Within HSE06+D3, a sheet of SrH2S2 is found to have a calculated energy band gap of 4.9 eV.
HgGeBiSb [P4̄] ((2+2) SL) was studied in HSE06, where its calculated energy band gap equals 0.0 eV.
Within PBEsol, RhSnPb [Pba2] (2 + 2 superlattice) is found to have a calculated energy band gap of 0.0 eV.
Within HSE06, CuAl2-type NiTa₂ [I4/mcm] is found to have a calculated energy band gap of 0.0 eV. Measurements on NiTa2 (I4/mcm) find a band gap of 0 eV (C16, a metal, no gap).
Within r2SCAN+D3(BJ), Ti2AlO [P63/mmc] is found to have a calculated energy band gap of 0.0 eV.
Within HSE06, Al₄FeCo [P4/mmm] is found to have a calculated energy band gap of 0.0 eV.
MnVNbZr [Pmma] ((2+2) SL) was studied in BEEF-vdW, where its calculated energy band gap equals 0.0 eV.
Within GLLB-SC, BiZnCaH [P3m1] is found to have a calculated energy band gap of 0.8 eV.
Within r2SCAN, pyrite-type ruthenium(IV) oxide is found to have a calculated energy band gap of 0.0 eV. As measured, RuO2 (rutile, P42/mnm) has a band gap of 0 eV (metallic, no gap).
Within PBEsol, TiCo₂Si₂ [I4/mmm] is found to have a calculated energy band gap of 0.0 eV.
Pd₅Ta [C2/m] was studied in HSE06, where its calculated energy band gap equals 0.0 eV.
Sn₂Au₅Cu₅ [P2₁] ((2+2) SL) was studied in HSE06, where its calculated energy band gap equals 0.0 eV.